Relaxed structures from a DFT study of interstitial La at the perfect screw dislocation in Si (Fd-3m)

They can include metastable forms and reference structures, such as a clean host or a free molecule. Learned potentials proposed many of the starting structures, and made any amorphous part.

The defect in the dipole's cell (LaSi576, charge -1), relaxed in r2SCAN:
577
Lattice="20.3435 -18.8596 1.9249 19.8426 18.8596 -1.9245 0 0 15.3992" pbc="T T T"
Si 28.888 9.821 -0.953
Si 13.292 8.962 -0.687
Si 26.657 9.071 -0.729
Si 13.281 6.606 -0.621
Si 15.513 9.766 -0.552
Si 24.417 13.014 -0.58
Si 17.77 5.87 -0.459
Si 24.442 5.921 -0.53
Si 19.983 9.033 -0.494
Si 22.203 9.841 -0.538
Si 15.516 12.124 -0.525
Si 22.198 12.2 -0.489
Si 19.988 6.677 -0.45
Si 17.733 12.928 -0.449
Si 17.794 3.517 -0.318
Si 17.711 15.283 -0.318
Si 19.92 16.104 -0.297
Si 15.731 0.361 -0.025
Si 39.063 0.387 0.006
Si 19.852 18.456 -0.048
Si 13.565 -0.45 0.052
Si 5.596 0.45 0.083
Si 24.651 -3.49 0.39
Si 13.499 -2.809 0.363
Si 5.479 2.793 0.362
Si 34.509 3.473 0.387
Si 26.883 -2.678 0.516
Si 32.274 2.664 0.501
Si 11.314 -3.696 0.648
Si 7.711 3.514 0.611
Si 11.302 -6.014 0.722
Si 7.706 5.889 0.704
Si 29.129 -6.671 0.832
Si 30.009 6.669 0.849
Si 30.014 9.029 0.925
Si 9.051 -6.681 1.044
Si 9.927 9.018 0.97
Si 9.923 6.653 1.052
Si 31.356 -5.95 1.177
Si 27.782 3.618 1.215
Si 27.771 5.957 1.17
Si 12.166 9.755 1.192
Si 25.546 9.858 1.235
Si 31.362 -3.59 1.315
Si 14.415 5.838 1.346
Si 25.546 12.22 1.296
Si 6.765 -2.657 1.375
Si 12.202 2.681 1.354
Si 16.638 6.639 1.439
Si 23.328 6.703 1.405
Si 16.637 8.995 1.387
Si 23.324 9.061 1.37
Si 18.857 9.8 1.428
Si 14.393 12.91 1.386
Si 4.549 -3.483 1.495
Si 33.593 -2.809 1.518
La 30.507 -0.668 1.544
Si 25.582 2.781 1.528
Si 14.426 3.482 1.495
Si 21.109 5.898 1.482
Si 18.852 12.155 1.468
Si 21.067 12.966 1.457
Si 10.281 -0.544 1.607
Si 18.918 2.732 1.64
Si 21.131 3.542 1.615
Si 21.039 15.319 1.596
Si 33.531 -0.446 1.758
Si 23.386 -0.376 1.917
Si 2.197 0.422 1.904
Si 12.401 0.357 1.886
Si 18.981 0.382 1.909
Si 25.577 0.427 1.865
Si 35.736 0.383 1.91
Si 16.775 -0.433 1.959
Si 6.675 -0.333 2.029
Si 19.149 -16.12 2.184
Si 21.36 -15.301 2.204
Si 21.28 -3.538 2.207
Si 16.827 -2.785 2.187
Si 21.339 -12.946 2.335
Si 19.083 -6.697 2.339
Si 21.304 -5.892 2.348
Si 14.614 -3.587 2.293
Si 23.494 -2.721 2.255
Si 35.639 2.72 2.272
Si 4.352 3.581 2.286
Si 16.868 -12.218 2.377
Si 23.558 -12.143 2.409
Si 16.864 -9.859 2.427
Si 23.559 -9.785 2.44
Si 19.087 -9.054 2.382
Si 14.625 -5.942 2.424
Si 14.64 -13.02 2.468
Si 25.784 -6.622 2.512
Si 10.151 -2.767 2.515
Si 12.406 -9.088 2.627
Si 25.781 -8.979 2.577
Si 12.409 -6.739 2.634
Si 28.02 -3.482 2.598
Si 31.138 3.469 2.578
Si 28.025 -5.859 2.705
Si 8.809 2.873 2.656
Si 31.132 5.842 2.706
Si 8.707 0.567 2.933
Si 28.89 9.832 2.901
Si 7.934 -5.861 3.034
Si 11.059 5.851 3.044
Si 32.521 -6.751 3.114
Si 28.899 2.834 3.114
Si 26.663 6.715 3.142
Si 26.661 9.073 3.132
Si 7.944 -3.493 3.154
Si 11.058 3.485 3.187
Si 13.288 6.626 3.228
Si 13.29 8.984 3.162
Si 24.444 5.925 3.326
Si 15.515 9.773 3.293
Si 22.199 9.835 3.308
Si 15.516 12.128 3.319
Si 24.413 13.004 3.258
Si 34.723 -3.593 3.444
Si 30.231 -2.895 3.402
Si 28.675 0.554 3.411
Si 17.762 5.863 3.387
Si 19.982 6.671 3.395
Si 19.979 9.027 3.351
Si 22.195 12.193 3.356
Si 17.733 12.933 3.398
Si 36.936 -2.789 3.545
Si 3.401 -2.714 3.475
Si 15.565 2.696 3.477
Si 17.783 3.508 3.526
Si 24.464 3.569 3.453
Si 17.711 15.288 3.53
Si 22.251 2.763 3.56
Si 19.919 16.106 3.553
Si 3.244 -0.374 3.816
Si 36.885 -0.438 3.788
Si 15.601 0.355 3.833
Si 22.299 0.412 3.824
Si 39.089 0.387 3.831
Si 19.846 18.456 3.82
Si 13.375 -0.457 3.934
Si 20.106 -0.405 3.853
Si 26.641 -0.374 3.877
Si 5.407 0.444 3.897
Si 32.461 0.372 3.899
Si 22.486 -16.088 4.102
Si 18.021 -15.341 4.141
Si 17.947 -3.57 4.126
Si 20.159 -2.757 4.102
Si 24.617 -3.504 4.25
Si 13.485 -2.801 4.211
Si 5.465 2.801 4.211
Si 17.994 -12.985 4.281
Si 24.68 -12.925 4.337
Si 20.215 -12.179 4.269
Si 20.209 -9.823 4.309
Si 15.747 -6.727 4.335
Si 22.426 -6.665 4.299
Si 17.965 -5.925 4.258
Si 34.512 3.49 4.264
Si 13.522 -12.246 4.442
Si 15.745 -9.085 4.369
Si 22.432 -9.021 4.351
Si 24.647 -5.862 4.398
Si 26.832 -2.697 4.401
Si 32.287 2.694 4.42
Si 26.905 -12.147 4.507
Si 13.526 -9.89 4.506
Si 26.908 -9.793 4.518
Si 11.254 -3.521 4.462
Si 7.651 3.687 4.496
Si 11.261 -5.896 4.558
Si 30.337 -0.533 4.55
Si 7.666 6.006 4.569
Si 29.151 -6.688 4.693
Si 30.004 6.656 4.7
Si 29.14 -9.047 4.766
Si 9.934 9.021 4.822
Si 30.012 9.019 4.769
Si 9.047 -6.665 4.902
Si 9.921 6.664 4.897
Si 31.414 -6.064 5.04
Si 27.777 5.921 5.045
Si 27.797 3.558 5.118
Si 12.175 9.74 5.071
Si 25.533 9.873 5.079
Si 25.532 12.228 5.147
Si 31.465 -3.755 5.206
Si 6.774 -2.689 5.194
Si 12.211 2.651 5.23
Si 14.412 5.828 5.194
Si 16.636 8.992 5.233
Si 23.317 9.064 5.22
Si 14.408 12.892 5.246
Si 4.554 -3.499 5.332
Si 14.432 3.467 5.348
Si 21.101 5.901 5.33
Si 16.636 6.635 5.287
Si 23.319 6.706 5.253
Si 18.858 9.8 5.275
Si 18.856 12.156 5.313
Si 21.073 12.97 5.304
Si 33.633 -2.825 5.39
Si 25.576 2.782 5.389
Si 21.05 15.327 5.441
Si 8.687 0.538 5.454
Si 18.909 2.733 5.485
Si 21.122 3.547 5.461
Si 33.673 -0.47 5.695
Si 6.569 -0.366 5.732
Si 18.97 0.382 5.729
Si 16.778 -0.435 5.758
Si 23.379 -0.377 5.805
Si 2.204 0.421 5.798
Si 25.568 0.437 5.756
Si 35.836 0.362 5.763
Si 12.294 0.326 5.878
Si 19.155 -16.123 6.027
Si 21.366 -15.311 6.048
Si 16.82 -2.785 6.027
Si 14.609 -3.592 6.137
Si 21.273 -3.537 6.065
Si 23.484 -2.722 6.119
Si 35.67 2.7 6.116
Si 4.35 3.578 6.141
Si 21.342 -12.955 6.183
Si 16.871 -12.212 6.231
Si 19.087 -9.052 6.235
Si 19.081 -6.697 6.193
Si 21.3 -5.892 6.202
Si 14.648 -13.013 6.332
Si 23.562 -12.154 6.259
Si 16.865 -9.855 6.281
Si 23.556 -9.799 6.289
Si 14.624 -5.946 6.264
Si 12.398 -9.085 6.449
Si 25.786 -9.021 6.421
Si 12.401 -6.727 6.436
Si 25.781 -6.661 6.358
Si 28.009 -3.53 6.423
Si 8.816 2.759 6.364
Si 31.118 3.485 6.447
Si 10.159 -2.876 6.507
Si 28.011 -5.891 6.552
Si 31.126 5.854 6.566
Si 28.886 9.825 6.745
Si 10.261 -0.571 6.784
Si 7.916 -5.856 6.891
Si 30.449 -0.659 6.924
Si 11.043 5.844 6.889
Si 32.538 -6.777 7.008
Si 7.912 -3.492 7.031
Si 30.26 -2.968 7.027
Si 28.908 2.741 7.031
Si 11.026 3.477 7.009
Si 26.639 6.752 6.965
Si 13.298 8.948 7.017
Si 26.649 9.095 6.97
Si 13.285 6.597 7.08
Si 15.518 9.757 7.146
Si 24.413 13.02 7.114
Si 17.766 5.872 7.238
Si 24.433 5.931 7.173
Si 19.984 6.68 7.246
Si 19.979 9.035 7.203
Si 22.199 9.845 7.159
Si 15.526 12.111 7.173
Si 22.195 12.203 7.209
Si 17.741 12.923 7.25
Si 34.751 -3.615 7.303
Si 3.42 -2.712 7.315
Si 15.579 2.705 7.335
Si 24.448 3.575 7.302
Si 36.952 -2.793 7.405
Si 22.234 2.766 7.407
Si 17.79 3.519 7.379
Si 17.726 15.277 7.381
Si 19.93 16.102 7.401
Si 32.483 0.324 7.609
Si 19.865 18.454 7.646
Si 3.375 -0.37 7.675
Si 13.563 -0.449 7.748
Si 20.045 -0.405 7.705
Si 26.651 -0.388 7.729
Si 36.906 -0.443 7.663
Si 15.728 0.363 7.67
Si 22.237 0.415 7.671
Si 39.084 0.387 7.695
Si 5.596 0.449 7.78
Si 22.482 -16.087 7.961
Si 18.036 -15.339 7.989
Si 17.931 -3.566 7.975
Si 20.141 -2.756 7.953
Si 28.766 0.538 8.001
Si 18.003 -12.985 8.129
Si 20.221 -12.179 8.116
Si 22.428 -6.667 8.148
Si 17.956 -5.922 8.108
Si 24.629 -3.514 8.094
Si 13.498 -2.808 8.061
Si 5.478 2.792 8.06
Si 34.524 3.474 8.097
Si 24.682 -12.927 8.195
Si 20.212 -9.824 8.157
Si 15.741 -9.08 8.22
Si 22.434 -9.022 8.198
Si 15.737 -6.723 8.187
Si 24.652 -5.871 8.241
Si 26.851 -2.713 8.241
Si 32.306 2.652 8.225
Si 13.515 -12.227 8.295
Si 11.313 -3.694 8.347
Si 7.711 3.511 8.31
Si 26.899 -12.132 8.406
Si 13.514 -9.863 8.354
Si 26.906 -9.783 8.395
Si 11.301 -6.013 8.421
Si 7.706 5.885 8.405
Si 29.156 -6.689 8.54
Si 30.008 6.681 8.549
Si 29.145 -9.049 8.62
Si 30.014 9.039 8.623
Si 9.05 -6.677 8.743
Si 9.931 9.007 8.672
Si 9.924 6.646 8.754
Si 31.395 -5.984 8.889
Si 27.758 3.678 8.909
Si 27.759 6.005 8.858
Si 12.173 9.733 8.903
Si 25.535 9.882 8.929
Si 31.416 -3.636 8.991
Si 25.54 12.238 8.994
Si 6.763 -2.656 9.074
Si 12.202 2.682 9.055
Si 14.415 5.838 9.051
Si 16.638 6.638 9.141
Si 23.317 6.712 9.105
Si 16.638 8.993 9.09
Si 23.318 9.07 9.07
Si 18.857 9.799 9.131
Si 14.405 12.884 9.087
Si 4.545 -3.479 9.192
Si 33.624 -2.831 9.222
Si 25.571 2.788 9.228
Si 14.426 3.482 9.197
Si 21.1 5.905 9.182
Si 18.852 12.153 9.171
Si 21.066 12.966 9.16
Si 10.28 -0.542 9.305
Si 18.908 2.735 9.339
Si 21.119 3.55 9.314
Si 21.038 15.319 9.301
Si 33.595 -0.481 9.489
Si 23.333 -0.383 9.627
Si 2.205 0.421 9.602
Si 12.401 0.358 9.585
Si 18.954 0.385 9.614
Si 25.507 0.428 9.57
Si 35.783 0.357 9.6
Si 16.756 -0.432 9.661
Si 6.671 -0.333 9.729
Si 19.158 -16.122 9.882
Si 21.365 -15.302 9.902
Si 21.268 -3.542 9.908
Si 16.822 -2.784 9.888
Si 21.34 -12.948 10.034
Si 19.081 -6.7 10.039
Si 21.299 -5.895 10.048
Si 14.611 -3.586 9.993
Si 23.478 -2.726 9.953
Si 35.666 2.7 9.964
Si 4.354 3.581 9.987
Si 16.874 -12.217 10.078
Si 23.559 -12.145 10.109
Si 16.866 -9.859 10.127
Si 23.559 -9.789 10.139
Si 19.088 -9.055 10.082
Si 14.623 -5.94 10.123
Si 14.651 -13.022 10.17
Si 25.788 -6.632 10.209
Si 10.151 -2.764 10.214
Si 12.406 -9.084 10.326
Si 25.781 -8.986 10.275
Si 12.409 -6.736 10.333
Si 28.039 -3.506 10.27
Si 31.16 3.5 10.255
Si 28.028 -5.873 10.395
Si 8.808 2.871 10.358
Si 31.147 5.864 10.4
Si 28.789 0.574 10.486
Si 8.705 0.566 10.634
Si 28.888 9.844 10.597
Si 7.932 -5.854 10.732
Si 11.059 5.848 10.748
Si 32.535 -6.783 10.821
Si 28.912 2.884 10.756
Si 26.641 6.761 10.818
Si 26.651 9.106 10.822
Si 7.943 -3.488 10.853
Si 30.28 -2.855 10.869
Si 11.057 3.483 10.889
Si 13.288 6.622 10.938
Si 13.29 8.98 10.874
Si 24.436 5.934 11.021
Si 15.516 9.767 11.001
Si 22.197 9.838 11.012
Si 15.516 12.121 11.028
Si 24.412 13.006 10.964
Si 34.751 -3.624 11.131
Si 24.45 3.575 11.147
Si 17.76 5.865 11.091
Si 19.98 6.673 11.099
Si 19.978 9.029 11.055
Si 22.194 12.195 11.06
Si 17.732 12.93 11.105
Si 36.954 -2.799 11.245
Si 3.401 -2.715 11.178
Si 15.564 2.697 11.181
Si 17.78 3.51 11.23
Si 17.707 15.285 11.239
Si 22.239 2.768 11.255
Si 19.915 16.105 11.26
Si 3.241 -0.375 11.521
Si 36.927 -0.445 11.477
Si 26.779 -0.333 11.452
Si 15.595 0.356 11.539
Si 22.264 0.417 11.523
Si 32.575 0.38 11.455
Si 39.115 0.386 11.531
Si 19.843 18.455 11.532
Si 30.482 -0.605 11.564
Si 13.371 -0.455 11.637
Si 20.081 -0.405 11.554
Si 5.404 0.444 11.6
Si 22.489 -16.089 11.802
Si 18.034 -15.341 11.84
Si 17.944 -3.569 11.827
Si 20.155 -2.755 11.804
Si 24.634 -3.487 11.933
Si 13.485 -2.799 11.912
Si 5.465 2.801 11.912
Si 34.53 3.495 11.945
Si 18.002 -12.985 11.98
Si 24.68 -12.926 12.037
Si 20.221 -12.176 11.969
Si 20.214 -9.819 12.008
Si 22.437 -9.015 12.049
Si 15.748 -6.722 12.035
Si 22.434 -6.656 11.997
Si 17.966 -5.922 11.958
Si 26.855 -2.667 12.047
Si 13.534 -12.232 12.138
Si 15.75 -9.078 12.068
Si 24.658 -5.85 12.089
Si 32.315 2.687 12.077
Si 26.905 -12.148 12.207
Si 13.532 -9.88 12.205
Si 26.909 -9.793 12.217
Si 11.253 -3.517 12.161
Si 7.651 3.688 12.197
Si 11.261 -5.891 12.256
Si 7.666 6.007 12.27
Si 29.152 -6.691 12.383
Si 30.013 6.676 12.384
Si 29.141 -9.049 12.464
Si 9.93 9.026 12.522
Si 30.015 9.034 12.463
Si 9.046 -6.656 12.6
Si 9.919 6.667 12.599
Si 31.407 -6.035 12.716
Si 27.77 3.625 12.727
Si 27.774 5.965 12.688
Si 31.438 -3.712 12.774
Si 12.164 9.764 12.77
Si 25.535 9.871 12.786
Si 6.773 -2.688 12.896
Si 12.211 2.65 12.933
Si 14.413 5.826 12.9
Si 16.637 8.992 12.94
Si 23.318 9.063 12.921
Si 25.533 12.226 12.852
Si 14.395 12.901 12.946
Si 4.554 -3.497 13.037
Si 33.628 -2.843 13.049
Si 21.103 5.901 13.032
Si 16.636 6.634 12.993
Si 23.32 6.705 12.956
Si 18.859 9.799 12.98
Si 18.855 12.156 13.019
Si 21.072 12.97 13.009
Si 25.58 2.789 13.068
Si 14.433 3.466 13.053
Si 21.048 15.327 13.146
Si 8.686 0.538 13.156
Si 18.91 2.733 13.186
Si 21.122 3.547 13.163
Si 33.724 -0.487 13.272
Si 6.568 -0.366 13.435
Si 23.423 -0.365 13.449
Si 18.969 0.382 13.437
Si 25.641 0.436 13.367
Si 35.866 0.364 13.441
Si 16.778 -0.434 13.463
Si 2.201 0.419 13.508
Si 12.293 0.326 13.582
Si 19.162 -16.124 13.729
Si 16.821 -2.783 13.729
Si 21.371 -15.309 13.75
Si 14.61 -3.589 13.838
Si 21.288 -3.528 13.76
Si 23.503 -2.707 13.804
Si 35.668 2.701 13.807
Si 4.35 3.58 13.843
Si 21.346 -12.953 13.883
Si 16.878 -12.206 13.929
Si 19.093 -9.046 13.934
Si 19.088 -6.69 13.892
Si 21.309 -5.884 13.899
Si 30.341 -0.534 13.94
Si 14.657 -13.007 14.027
Si 23.565 -12.149 13.959
Si 16.871 -9.849 13.979
Si 23.56 -9.793 13.988
Si 14.626 -5.942 13.963
Si 12.402 -9.076 14.146
Si 25.788 -9.013 14.118
Si 12.403 -6.72 14.134
Si 25.784 -6.65 14.051
Si 27.999 -3.503 14.076
Si 8.816 2.76 14.064
Si 31.141 3.521 14.095
Si 28.011 -5.871 14.232
Si 10.16 -2.876 14.208
Si 31.137 5.88 14.25
Si 10.26 -0.571 14.487
Si 7.917 -5.856 14.592
Si 30.24 -2.853 14.572
Si 28.899 2.893 14.605
Si 11.042 5.847 14.588
Si 32.518 -6.741 14.695
Si 7.913 -3.492 14.732
Si 11.025 3.479 14.71
Si 26.657 6.72 14.664
Si 34.718 -3.606 14.99
Si 3.419 -2.713 15.021
Si 15.583 2.702 15.037
Si 24.459 3.564 14.997
Si 36.927 -2.792 15.107
Si 32.495 0.391 15.073
Si 28.757 0.664 15.089
Si 22.245 2.762 15.103
Si 22.29 0.41 15.348
Si 3.374 -0.371 15.381
Si 20.082 -0.403 15.395
Si 26.702 -0.353 15.37
Si 36.875 -0.442 15.37
Si 20.154 -2.753 15.65
Si 22.482 -16.087 15.665
Si 18.035 -15.336 15.686
Si 17.941 -3.562 15.674
Si 18.004 -12.981 15.828
Si 20.223 -12.174 15.815
Si 22.438 -6.655 15.846
Si 17.962 -5.917 15.807
Si 24.682 -12.925 15.896
Si 20.217 -9.818 15.857
Si 15.747 -9.072 15.918
Si 22.44 -9.013 15.897
Si 15.742 -6.717 15.886
Si 24.663 -5.852 15.936
Si 13.524 -12.211 15.987
Si 26.899 -12.127 16.105
Si 13.52 -9.851 16.051
Si 26.903 -9.777 16.094
Si 29.14 -9.037 16.318
